DFT results

According to RPBE, Si diffusion along the Σ3 (110) twist grain boundary in bcc Mo (remark: the same calculation in r2SCAN missed its lab check) has a migration barrier of the pair of substitutional Si and a vacancy on Mo sites (along [1-12]) of 1.26 eV, a migration barrier of the pair of substitutional Si and a vacancy on Mo sites (along [1-1-1]) of 1.26 eV, a migration barrier of the Si interstitial or interstitialcy (along [1-12]) of 1.25 eV and a migration barrier of the Si interstitial or interstitialcy (along [1-1-1]) of 1.63 eV.